We ran PBEsol on rescaled r²SCAN geometries (VASP) on ruthenium on an aluminum site at a coherent twin boundary (CTB) on (111) in Al (space group Fm-3m, No. 225) (remark: not checked against measurements; the reference site may not be converged) and found that its segregation energy (on the site nearest the fault plane, negative if bound) is 0.021 eV and its segregation energy (on the lowest site near the fault, negative if bound) is -0.014 eV.